Calculated properties

Task: estimate the r2SCAN+rVV10 result for Ge2SbTe2 (space group R3m, No. 160).
Answer: mass density 6.19 g/cm3, decomposition energy (negative if stable) 47 meV per atom and cohesive energy 3.22 eV per atom

Q: What does DFT (r2SCAN) give for PtBeSi (space group Pnma)?
A: The mass density is 10.19 g/cm3, the decomposition energy (negative if stable) is 134 meV per atom, the cohesive energy is 5.15 eV per atom and the total density of states (TDOS) at E_F is 0.25 per eV per atom.